DFT results

At the r²SCAN level, a Zn atom (bonded to 4 O; 3.33 Å from the defect) at an O vacancy holding one H (charge -1; as H on metal; the missing O was bonded to 3 In and 1 Ga; nearest metals Ga at 2.0 Å, In at 2.2 Å, In at 2.3 Å, In at 2.7 Å and In at 3.0 Å) in amorphous InGaZnO4 with a low mass density of 5.53 g cm⁻³ (remark: not checked against measurements; a learned potential made the glass; metals trap two of the electrons, and in HSE06 such forms are almost never as stable as charge +1; without the cell's charged background, about 0.2 eV higher per unit of positive charge; with the core hole its sign may differ) shows a Zn 1s binding energy shift in the initial-state approximation, relative to the Zn mean in the pristine film of -0.05 eV and a ΔEB(Zn 1s, initial state) with respect to the same site in the defect-free cell of 0.00 eV.